At the DFT-r2SCAN level, Mn8CoNiPt6 (Fmm2) shows an energy gain of the most stable spin configuration, collinear or otherwise, over ferromagnetic alignment of 45 meV per magnetic atom. At the DFT-r2SCAN level, Ru2TaO6 (P42/mnm) shows an energy gain of the most stable spin configuration, collinear or otherwise, over ferromagnetic alignment of 61 meV per magnetic atom. According to DFT-r2SCAN, HgAuMn (I4mm) has an energy gain of the most stable spin configuration, collinear or otherwise, over ferromagnetic alignment of 0.0 meV per magnetic atom.